Calculated properties

* MgCdZn$_2$S$_4$ (I$\bar{4}$2m), holes in the valence band: r2SCAN+SOC Seebeck coefficient at 300 K (doping 1e+18 per cm³) 608 μV/K, Seebeck coefficient at 300 K (doping 1e+19 per cm³) 412 μV/K, Seebeck coefficient at 300 K (doping 1e+20 per cm³) 228 μV/K, Seebeck coefficient at 300 K (doping 1e+21 per cm³) 86 μV/K
* ZnScGaO4 (R3m), holes: HSE06+SOC Seebeck coefficient at 300 K (doping 1e+18 per cm³) 690 μV/K, Seebeck coefficient at 300 K (doping 1e+19 per cm³) 492 μV/K, Seebeck coefficient at 300 K (doping 1e+20 per cm³) 295 μV/K, Seebeck coefficient at 300 K (doping 1e+21 per cm³) 109 μV/K
* AgTaO(SeO$_3$)$_2$ (Cmcm), holes in the valence band: r2SCAN+SOC (remark: The holes are so heavy that they may hop rather than move in bands, which the calculation assumes) Seebeck coefficient at 300 K (doping 1e+18 per cm³) 730 μV/K, Seebeck coefficient at 300 K (doping 1e+19 per cm³) 532 μV/K, Seebeck coefficient at 300 K (doping 1e+20 per cm³) 334 μV/K, Seebeck coefficient at 300 K (doping 1e+21 per cm³) 140 μV/K
* NaSb (P2$_1$/c), holes in the valence band: r2SCAN+SOC (remark: The undoped crystal's own electrons and holes change the coefficient by 10 μV/K or more up to 10¹⁸ per cm³ at 600 K and up to 10¹⁹ at 900 K, and the second set's often at heavier doping and lower temperature too. Those values, of which some even have their sign reversed, hang on the gap, and on giving electrons and holes the same relaxation time. r2SCAN usually makes a gap too narrow. HSE06 gives these bands a gap of 0.89 eV) Seebeck coefficient at 300 K (doping 1e+18 per cm³) 566 μV/K, Seebeck coefficient at 300 K (doping 1e+19 per cm³) 369 μV/K, Seebeck coefficient at 300 K (doping 1e+20 per cm³) 189 μV/K, Seebeck coefficient at 300 K (doping 1e+21 per cm³) 66 μV/K